Computed values

(NH4)2SrFe(CN)6·2H2O (space group C2/c, monoclinic), hole carriers | r2SCAN with spin–orbit coupling (remark: The holes are so heavy that they may hop rather than move in bands, which the calculation assumes) | thermoelectric power (TEP) at 600 K with doping of 1e+18 per cubic centimetre: 799 μV/K | thermoelectric power (TEP) at 600 K with doping of 1e+19 per cubic centimetre: 600 μV/K | thermoelectric power (TEP) at 600 K with doping of 1e+20 per cubic centimetre: 402 μV/K | thermoelectric power (TEP) at 600 K with doping of 1e+21 per cubic centimetre: 206 μV/K
KGeON (space group Pca21) | r²SCAN (remark: signs depend on the cell's orientation) | piezoelectric coefficient d15: 0.6 pC/N | piezoelectric coefficient d24: -2.5 pC/N | piezoelectric coefficient d31: 0.8 pC/N | piezoelectric coefficient d32: -2.0 pC/N | piezoelectric coefficient d33: 0.7 pC/N
Sc4SbN3 (space group P63/mmc, hexagonal) | r²SCAN | Sc RMS displacement per axis at 0 K: 0.040 angstrom | Sb RMS displacement per axis at 0 K: 0.035 angstrom | N RMS displacement per axis at 0 K: 0.053 angstrom
TiAuAl (space group F-43m, cubic), at a temperature of 300 K | r²SCAN | phononic part of the thermal conductivity: 25 W/m-K | lattice thermal conductivity κl in the absence of isotopic disorder: 25 W/m-K | polycrystalline lattice thermal conductivity (100 nm grain size): 11 W/m-K | lattice thermal diffusivity (D_lat): 12 mm²/s | constant-volume heat capacity: 2.03 MJ/(m³ K) | heat-capacity-weighted anharmonic linewidth-to-frequency ratio in percent: 0.53
Ge3SiO8 (space group P3221), at 600 K | r²SCAN | phonon frequency below which 50% of the heat is carried: 44 cm-1 | phonon frequency below which 90% of the heat is carried: 151 cm-1
barium tetrachloroaluminate (BaAl2Cl8) (space group P2/c, monoclinic) | r2SCAN+rVV10 | E_form: -2.19 eV per atom
FeB-type HfSi (space group Pnma), electrons | HSE06 with spin–orbit coupling | thermoelectric power (TEP) at 600 K with doping of 1e+18 per cubic centimetre: -30 μV/K | thermoelectric power (TEP) at 600 K with doping of 1e+19 per cubic centimetre: -31 μV/K | thermoelectric power (TEP) at 600 K with doping of 1e+20 per cubic centimetre: -33 μV/K | thermoelectric power (TEP) at 600 K with doping of 1e+21 per cubic centimetre: -41 μV/K
BiAsS3 (space group Pnma) | r2SCAN with spin–orbit coupling (remark: The undoped crystal's own electrons and holes change the coefficient by 10 μV/K or more up to 10¹⁹ per cm³ at 900 K, and the second set's often at heavier doping and lower temperature too. Those values hang on the gap, and on giving electrons and holes the same relaxation time. r2SCAN usually makes a gap too narrow. HSE06 gives these bands a gap of 1.29 eV) | intrinsic σ/τ along the a axis at 600 K: 0.0010 ×10¹⁸ per Ω m s | intrinsic σ/τ along the a axis at 900 K: 0.032 ×10¹⁸ per Ω m s | σb/τ (undoped, 600 K): 0.0030 ×10¹⁸ per Ω m s | σb/τ (undoped, 900 K): 0.099 ×10¹⁸ per Ω m s | ratio of c-axis electrical conductivity to relaxation time at 600 K without doping: 0.00049 ×10¹⁸ per Ω m s | ratio of c-axis electrical conductivity to relaxation time at 900 K without doping: 0.017 ×10¹⁸ per Ω m s
Sm2InGe2 (space group P4/mbm) | r²SCAN | superconducting Tc at mu* = 0.10 in the absence of 4f moments: 1.9 K | superconducting Tc at mu* = 0.16 in the absence of 4f moments: 0.66 K
Mg2ZnWN4 (space group I-42m, tetragonal) | r²SCAN (remark: signs depend on the cell's orientation) | d14 (SHG): -7.70 pm/V
ordered AlAs0.5P0.5 (space group I-42d, tetragonal), electrons in the conduction band | HSE06 with spin–orbit coupling | largest ratio of power factor to scattering time at room temperature: 8.1 ×10¹⁰ W/(m K² s) | largest ratio of power factor to scattering time at 600 K: 22 ×10¹⁰ W/(m K² s) | largest ratio of power factor to scattering time at 900 K: 40 ×10¹⁰ W/(m K² s)
Hf2Ni2GaBi (space group I-42d, tetragonal), hole carriers | r2SCAN with spin–orbit coupling (remark: The undoped crystal's own electrons and holes change the coefficient by 10 μV/K or more up to 10¹⁹ per cm³ at 600 K and up to 10²⁰ at 900 K, and the second set's often at heavier doping and lower temperature too. Those values, of which some even have their sign reversed, hang on the gap, and on giving electrons and holes the same relaxation time. HSE06 gives these bands a gap of 0.42 eV) | thermoelectric power (TEP) at 600 K with doping of 1e+18 per cubic centimetre: 30 μV/K | thermoelectric power (TEP) at 600 K with doping of 1e+19 per cubic centimetre: 434 μV/K | thermoelectric power (TEP) at 600 K with doping of 1e+20 per cubic centimetre: 298 μV/K | thermoelectric power (TEP) at 600 K with doping of 1e+21 per cubic centimetre: 120 μV/K